First-principles data

crystal	system	functional	remark	mean bulk cation–anion polar displacement along the out-of-plane direction [Å]
Mo(110)/wz-Al₀.₆₇Sc₀.₃₃N(0001)/Mo(110) heterostructure under short-circuit conditions	8 cation planes thick, ordered alloy with zigzag chains of the rarer cation, bcc Mo strained to fit the film, single domain, with Mg in place of all the outermost cations at its top interface, polarized toward the top interface	r²SCAN+rVV10	not checked against measurements	0.50
polar tetragonal (P4mm) PbZr₀.₅Ti₀.₅O₃(001) slab between the (001) faces of two short-circuited rhodium electrodes	16 cation planes thick, ending in (Zr,Ti)O2 below and PbO above, ordered alloy, fcc Rh strained to fit the film, single domain, polarized away from the top interface	r²SCAN+rVV10	not checked against measurements	0.42
MFM capacitor of tetragonal (P4mm) PbZr₀.₅Ti₀.₅O₃ (001) with its TiN(001) top and bottom electrodes shorted	16 cation planes thick, ending in (Zr,Ti)O2 below and PbO above, ordered alloy, rock-salt TiN strained to fit the film, abrupt single-domain model, polarized away from the top interface	r²SCAN+rVV10	not checked against measurements	0.42